In₂NiY [Cmcm] (geometry optimized at the r²SCAN level, axis convention a < c < b) was studied in r2SCAN+SOC + Boltzmann transport with a constant relaxation time (remark: the same calculation in r2SCAN missed its lab check on Hall coefficients for a constant mean free path), where its normal Hall coefficient at 295 K (low field along a, negative for n-type conduction) equals 2.14 ×10⁻¹⁰ m³/C, its normal Hall coefficient at 295 K (low field along b, negative for n-type conduction) equals 2.77 ×10⁻¹⁰ m³/C, its low-field ordinary R_H (295 K, H ∥ c) equals 4.33 ×10⁻¹⁰ m³/C and its directional mean of the ordinary Hall coefficient for ω_cτ ≪ 1 at 295 K (R_H < 0 for electrons) equals 3.08 ×10⁻¹⁰ m³/C. Within HSE06 + Boltzmann transport with a constant mean free path, Au₄Lu [I4/m] (at the r2SCAN equilibrium geometry) (remark: the same calculation in r2SCAN missed its lab check) is found to have a normal Hall coefficient at 295 K (low field along a, negative for n-type conduction) of 3.55 ×10⁻¹⁰ m³/C, a low-field ordinary R_H (295 K, H ∥ c) of -0.434 ×10⁻¹⁰ m³/C and a directional mean of the ordinary Hall coefficient for ω_cτ ≪ 1 at 295 K (R_H < 0 for electrons) of 2.22 ×10⁻¹⁰ m³/C. Within PBEsol + Boltzmann transport with a constant mean free path, Mg3Sn [P63/mmc] (r2SCAN structure) (remark: the same calculation in r2SCAN missed its lab check; a component's sign depends on the scattering that is assumed) is found to have a normal Hall coefficient at 295 K (low field along a, negative for n-type conduction) of -3.35 ×10⁻¹⁰ m³/C, a low-field ordinary R_H (295 K, H ∥ c) of -1.39 ×10⁻¹⁰ m³/C and a directional mean of the ordinary Hall coefficient for ω_cτ ≪ 1 at 295 K (R_H < 0 for electrons) of -2.69 ×10⁻¹⁰ m³/C. Cu₄Y₃Ge₄ [Immm] (relaxed using the r2SCAN functional, a the shortest axis and c the longest) was studied in HSE06 + Boltzmann transport with a constant relaxation time (remark: the same calculation in r2SCAN missed its lab check on Hall coefficients for a constant mean free path; so anisotropic that a polycrystal's value can lie far from the mean), where its normal Hall coefficient at 295 K (low field along a, negative for n-type conduction) equals 6.01 ×10⁻¹⁰ m³/C, its normal Hall coefficient at 295 K (low field along b, negative for n-type conduction) equals 2.13 ×10⁻¹⁰ m³/C, its low-field ordinary R_H (295 K, H ∥ c) equals 9.36 ×10⁻¹⁰ m³/C and its directional mean of the ordinary Hall coefficient for ω_cτ ≪ 1 at 295 K (R_H < 0 for electrons) equals 5.83 ×10⁻¹⁰ m³/C. Within LAK + Boltzmann transport with a constant mean free path, B2 rhodium aluminide (at the r2SCAN equilibrium geometry) (remark: the same calculation in r2SCAN missed its lab check; the mean Hall coefficient's sign depends on the scattering that is assumed) is found to have an ordinary Hall effect (OHE) coefficient at 295 K (weak field, negative for electrons) of -2.16 ×10⁻¹⁰ m³/C. Within PBEsol + Boltzmann transport with a constant mean free path, rutile TaO2 [P42/mnm] (r2SCAN structure) (remark: the same calculation in r2SCAN missed its lab check; the lattice has imaginary phonons at 295 K in one or more functionals; so anisotropic that a polycrystal's value can lie far from the mean) is found to have a normal Hall coefficient at 295 K (low field along a, negative for n-type conduction) of -2.03 ×10⁻¹⁰ m³/C, a low-field ordinary R_H (295 K, H ∥ c) of -0.927 ×10⁻¹⁰ m³/C and a directional mean of the ordinary Hall coefficient for ω_cτ ≪ 1 at 295 K (R_H < 0 for electrons) of -1.66 ×10⁻¹⁰ m³/C. Within r2SCAN + Boltzmann transport with a constant relaxation time, L12 InPt₃ [Pm3̄m] (at the r2SCAN equilibrium geometry) (remark: this method missed its lab check on Hall coefficients for a constant mean free path) is found to have an ordinary Hall effect (OHE) coefficient at 295 K (weak field, negative for electrons) of 2.63 ×10⁻¹⁰ m³/C. RuLa₃I₃ [P2₁/m] (at the r2SCAN equilibrium geometry, lattice constants ordered b < a < c) was studied in r2SCAN+SOC + Boltzmann transport with a constant mean free path (remark: the same calculation in r2SCAN missed its lab check; without dispersion, so weakly bound layers or chains may lie too far apart; its Fermi surface is small, so slight doping could change this greatly; it has a gap, or nearly one, in some functional, so may be no metal; so anisotropic that a polycrystal's value can lie far from the mean), where its directional mean of the ordinary Hall coefficient for ω_cτ ≪ 1 at 295 K (R_H < 0 for electrons) equals 402 ×10⁻¹⁰ m³/C. Within r2SCAN+SOC + Boltzmann transport with a constant mean free path, SrHg2Sn2 [C2/m] (r2SCAN structure, axes b < c < a) (remark: the same calculation in r2SCAN missed its lab check; a component's sign depends on the scattering that is assumed) is found to have a directional mean of the ordinary Hall coefficient for ω_cτ ≪ 1 at 295 K (R_H < 0 for electrons) of -4.35 ×10⁻¹⁰ m³/C. Within PBEsol + Boltzmann transport with a constant relaxation time, CuAuSn [I4/mmm] (r2SCAN structure) (remark: the same calculation in r2SCAN missed its lab check on Hall coefficients for a constant mean free path) is found to have a normal Hall coefficient at 295 K (low field along a, negative for n-type conduction) of -0.852 ×10⁻¹⁰ m³/C, a low-field ordinary R_H (295 K, H ∥ c) of -0.527 ×10⁻¹⁰ m³/C and a directional mean of the ordinary Hall coefficient for ω_cτ ≪ 1 at 295 K (R_H < 0 for electrons) of -0.744 ×10⁻¹⁰ m³/C. AuScSi [P6̄m2] (at the r2SCAN equilibrium geometry) was studied in r2SCAN + Boltzmann transport with a constant relaxation time (remark: this method missed its lab check on Hall coefficients for a constant mean free path; a component's sign depends on the scattering that is assumed), where its normal Hall coefficient at 295 K (low field along a, negative for n-type conduction) equals 73.4 ×10⁻¹⁰ m³/C, its low-field ordinary R_H (295 K, H ∥ c) equals 180 ×10⁻¹⁰ m³/C and its directional mean of the ordinary Hall coefficient for ω_cτ ≪ 1 at 295 K (R_H < 0 for electrons) equals 109 ×10⁻¹⁰ m³/C. Within RPBE + Boltzmann transport with electron-phonon scattering, alpha-tantalum hemicarbide [P3̄m1] (remark: the same calculation in r2SCAN missed its lab check on Hall coefficients for a constant mean free path) is found to have a normal Hall coefficient at 295 K (low field along a, negative for n-type conduction) of -26.8 ×10⁻¹⁰ m³/C, a low-field ordinary R_H (295 K, H ∥ c) of -19.1 ×10⁻¹⁰ m³/C, a directional mean of the ordinary Hall coefficient for ω_cτ ≪ 1 at 295 K (R_H < 0 for electrons) of -24.3 ×10⁻¹⁰ m³/C and a phonon-limited Hall mobility at 295 K from direction-averaged transport coefficients of 160 cm² V⁻¹ s⁻¹. platinum digermanide (PtGe₂) [Pnnm] (relaxed using the r2SCAN functional, c the shortest axis and b the longest) was studied in r2SCAN + Boltzmann transport with a constant mean free path (remark: this method missed its lab check), where its normal Hall coefficient at 295 K (low field along a, negative for n-type conduction) equals 8.65 ×10⁻¹⁰ m³/C, its normal Hall coefficient at 295 K (low field along b, negative for n-type conduction) equals 3.32 ×10⁻¹⁰ m³/C, its low-field ordinary R_H (295 K, H ∥ c) equals 4.95 ×10⁻¹⁰ m³/C and its directional mean of the ordinary Hall coefficient for ω_cτ ≪ 1 at 295 K (R_H < 0 for electrons) equals 5.64 ×10⁻¹⁰ m³/C. potassium (K) [Fm3̄m] (at the r2SCAN equilibrium geometry) was studied in LAK + Boltzmann transport with a constant mean free path (remark: the same calculation in r2SCAN missed its lab check), where its ordinary Hall effect (OHE) coefficient at 295 K (weak field, negative for electrons) equals -4.80 ×10⁻¹⁰ m³/C. Y2Cu2In [P4/mbm] (r2SCAN structure) was studied in PBEsol + Boltzmann transport with a constant relaxation time (remark: the same calculation in r2SCAN missed its lab check on Hall coefficients for a constant mean free path), where its normal Hall coefficient at 295 K (low field along a, negative for n-type conduction) equals 0.341 ×10⁻¹⁰ m³/C, its low-field ordinary R_H (295 K, H ∥ c) equals 1.71 ×10⁻¹⁰ m³/C and its directional mean of the ordinary Hall coefficient for ω_cτ ≪ 1 at 295 K (R_H < 0 for electrons) equals 0.798 ×10⁻¹⁰ m³/C. lanthanum platinum borocarbide (LaPt₂B₂C) [I4/mmm] (at the r2SCAN equilibrium geometry) was studied in PBEsol + Boltzmann transport with a constant relaxation time (remark: the same calculation in r2SCAN missed its lab check on Hall coefficients for a constant mean free path), where its normal Hall coefficient at 295 K (low field along a, negative for n-type conduction) equals -1.29 ×10⁻¹⁰ m³/C, its low-field ordinary R_H (295 K, H ∥ c) equals -2.70 ×10⁻¹⁰ m³/C and its directional mean of the ordinary Hall coefficient for ω_cτ ≪ 1 at 295 K (R_H < 0 for electrons) equals -1.76 ×10⁻¹⁰ m³/C. A15 Mo₃Ge (at the r2SCAN equilibrium geometry) was studied in LAK + Boltzmann transport with a constant relaxation time (remark: the same calculation in r2SCAN missed its lab check on Hall coefficients for a constant mean free path; the mean Hall coefficient's sign depends on the scattering that is assumed), where its ordinary Hall effect (OHE) coefficient at 295 K (weak field, negative for electrons) equals 0.307 ×10⁻¹⁰ m³/C. Hf3Al3C5 [P63/mmc] (r2SCAN structure) was studied in r2SCAN+SOC + Boltzmann transport with a constant relaxation time (remark: the same calculation in r2SCAN missed its lab check on Hall coefficients for a constant mean free path; so anisotropic that a polycrystal's value can lie far from the mean; numerically unsure, as it hardly conducts in one direction), where its normal Hall coefficient at 295 K (low field along a, negative for n-type conduction) equals -6.54 ×10⁻¹⁰ m³/C, its low-field ordinary R_H (295 K, H ∥ c) equals -5.16 ×10⁻¹⁰ m³/C and its directional mean of the ordinary Hall coefficient for ω_cτ ≪ 1 at 295 K (R_H < 0 for electrons) equals -6.08 ×10⁻¹⁰ m³/C. SrSn4 [Cmcm] (r2SCAN structure, axes a < c < b) was studied in r2SCAN + Boltzmann transport with a constant relaxation time (remark: this method missed its lab check on Hall coefficients for a constant mean free path), where its normal Hall coefficient at 295 K (low field along a, negative for n-type conduction) equals 0.501 ×10⁻¹⁰ m³/C, its normal Hall coefficient at 295 K (low field along b, negative for n-type conduction) equals 1.29 ×10⁻¹⁰ m³/C, its low-field ordinary R_H (295 K, H ∥ c) equals -0.531 ×10⁻¹⁰ m³/C and its directional mean of the ordinary Hall coefficient for ω_cτ ≪ 1 at 295 K (R_H < 0 for electrons) equals 0.421 ×10⁻¹⁰ m³/C. Cu₂ScSi₂ [I4/mmm] (at the r2SCAN equilibrium geometry) was studied in r2SCAN + Boltzmann transport with a constant mean free path (remark: this method missed its lab check), where its normal Hall coefficient at 295 K (low field along a, negative for n-type conduction) equals 1.89 ×10⁻¹⁰ m³/C, its low-field ordinary R_H (295 K, H ∥ c) equals 1.14 ×10⁻¹⁰ m³/C and its directional mean of the ordinary Hall coefficient for ω_cτ ≪ 1 at 295 K (R_H < 0 for electrons) equals 1.64 ×10⁻¹⁰ m³/C. PdAsSe [P2₁3] (at the r2SCAN equilibrium geometry) was studied in LAK + Boltzmann transport with a constant mean free path (remark: the same calculation in r2SCAN missed its lab check; the mean Hall coefficient's sign depends on the scattering that is assumed), where its ordinary Hall effect (OHE) coefficient at 295 K (weak field, negative for electrons) equals 2.91 ×10⁻¹⁰ m³/C. Within r2SCAN+SOC + Boltzmann transport with a constant mean free path, Hf5ZnSb3 [P63/mcm] (r2SCAN structure) (remark: the same calculation in r2SCAN missed its lab check) is found to have a normal Hall coefficient at 295 K (low field along a, negative for n-type conduction) of 10.6 ×10⁻¹⁰ m³/C, a low-field ordinary R_H (295 K, H ∥ c) of -16.4 ×10⁻¹⁰ m³/C and a directional mean of the ordinary Hall coefficient for ω_cτ ≪ 1 at 295 K (R_H < 0 for electrons) of 1.58 ×10⁻¹⁰ m³/C. Within HSE06 + Boltzmann transport with a constant mean free path, CuHf₅Sb₃ [P6₃/mcm] (at the r2SCAN equilibrium geometry) (remark: the same calculation in r2SCAN missed its lab check; so anisotropic that a polycrystal's value can lie far from the mean) is found to have a normal Hall coefficient at 295 K (low field along a, negative for n-type conduction) of 3.36 ×10⁻¹⁰ m³/C, a low-field ordinary R_H (295 K, H ∥ c) of -20.6 ×10⁻¹⁰ m³/C and a directional mean of the ordinary Hall coefficient for ω_cτ ≪ 1 at 295 K (R_H < 0 for electrons) of -4.62 ×10⁻¹⁰ m³/C. Pd₆Ca₅Ge₆ [Im3̄m] (at the r2SCAN equilibrium geometry) was studied in r2SCAN + Boltzmann transport with a constant mean free path (remark: this method missed its lab check; the mean Hall coefficient's sign depends on the scattering that is assumed), where its ordinary Hall effect (OHE) coefficient at 295 K (weak field, negative for electrons) equals 3.77 ×10⁻¹⁰ m³/C. Within LAK + Boltzmann transport with a constant relaxation time, AlCu₄ [P2₁3] (at the r2SCAN equilibrium geometry) (remark: the same calculation in r2SCAN missed its lab check on Hall coefficients for a constant mean free path; the mean Hall coefficient's sign depends on the scattering that is assumed) is found to have an ordinary Hall effect (OHE) coefficient at 295 K (weak field, negative for electrons) of -1.06 ×10⁻¹⁰ m³/C. Within HSE06 + Boltzmann transport with a constant mean free path, SnAu₂Sc₂ [P4/mbm] (at the r2SCAN equilibrium geometry) (remark: the same calculation in r2SCAN missed its lab check; so anisotropic that a polycrystal's value can lie far from the mean) is found to have a normal Hall coefficient at 295 K (low field along a, negative for n-type conduction) of -1.84 ×10⁻¹⁰ m³/C, a low-field ordinary R_H (295 K, H ∥ c) of 10.5 ×10⁻¹⁰ m³/C and a directional mean of the ordinary Hall coefficient for ω_cτ ≪ 1 at 295 K (R_H < 0 for electrons) of 2.29 ×10⁻¹⁰ m³/C. Os₃LuB₂ [P6/mmm] (at the r2SCAN equilibrium geometry) was studied in PBEsol + Boltzmann transport with a constant mean free path (remark: the same calculation in r2SCAN missed its lab check; the mean Hall coefficient's sign depends on the scattering that is assumed), where its normal Hall coefficient at 295 K (low field along a, negative for n-type conduction) equals 0.276 ×10⁻¹⁰ m³/C, its low-field ordinary R_H (295 K, H ∥ c) equals 0.435 ×10⁻¹⁰ m³/C and its directional mean of the ordinary Hall coefficient for ω_cτ ≪ 1 at 295 K (R_H < 0 for electrons) equals 0.329 ×10⁻¹⁰ m³/C. Within LAK + Boltzmann transport with a constant mean free path, NiHfSi [Pnma] (at the r2SCAN equilibrium geometry, lattice constants ordered b < a < c) (remark: the same calculation in r2SCAN missed its lab check; a component's sign depends on the scattering that is assumed) is found to have a normal Hall coefficient at 295 K (low field along a, negative for n-type conduction) of -188 ×10⁻¹⁰ m³/C, a normal Hall coefficient at 295 K (low field along b, negative for n-type conduction) of 13.1 ×10⁻¹⁰ m³/C, a low-field ordinary R_H (295 K, H ∥ c) of 68.1 ×10⁻¹⁰ m³/C and a directional mean of the ordinary Hall coefficient for ω_cτ ≪ 1 at 295 K (R_H < 0 for electrons) of -35.6 ×10⁻¹⁰ m³/C. Within HSE06 + Boltzmann transport with a constant mean free path, Ir3Ge7-type molybdenum antimonide (at the r2SCAN equilibrium geometry) (remark: the same calculation in r2SCAN missed its lab check) is found to have an ordinary Hall effect (OHE) coefficient at 295 K (weak field, negative for electrons) of 0.597 ×10⁻¹⁰ m³/C. Mg₂BaGe₂ [I4/mmm] (at the r2SCAN equilibrium geometry) was studied in r2SCAN+SOC + Boltzmann transport with a constant mean free path (remark: the same calculation in r2SCAN missed its lab check; the mean Hall coefficient's sign depends on the scattering that is assumed), where its normal Hall coefficient at 295 K (low field along a, negative for n-type conduction) equals 2.40 ×10⁻¹⁰ m³/C, its low-field ordinary R_H (295 K, H ∥ c) equals -2.44 ×10⁻¹⁰ m³/C and its directional mean of the ordinary Hall coefficient for ω_cτ ≪ 1 at 295 K (R_H < 0 for electrons) equals 0.791 ×10⁻¹⁰ m³/C. Within r2SCAN+SOC + Boltzmann transport with a constant relaxation time, TaPbS₂ [P6₃/mmc] (at the r2SCAN equilibrium geometry) (remark: the same calculation in r2SCAN missed its lab check on Hall coefficients for a constant mean free path; may not be converged; so anisotropic that a polycrystal's value can lie far from the mean) is found to have a normal Hall coefficient at 295 K (low field along a, negative for n-type conduction) of 2.38 ×10⁻¹⁰ m³/C, a low-field ordinary R_H (295 K, H ∥ c) of 1.18 ×10⁻¹⁰ m³/C and a directional mean of the ordinary Hall coefficient for ω_cτ ≪ 1 at 295 K (R_H < 0 for electrons) of 1.98 ×10⁻¹⁰ m³/C. Within HSE06 + Boltzmann transport with a constant mean free path, Sc₅Ge₃ [P6₃/mcm] (at the r2SCAN equilibrium geometry) (remark: the same calculation in r2SCAN missed its lab check) is found to have a normal Hall coefficient at 295 K (low field along a, negative for n-type conduction) of -4.53 ×10⁻¹⁰ m³/C, a low-field ordinary R_H (295 K, H ∥ c) of -7.05 ×10⁻¹⁰ m³/C and a directional mean of the ordinary Hall coefficient for ω_cτ ≪ 1 at 295 K (R_H < 0 for electrons) of -5.37 ×10⁻¹⁰ m³/C.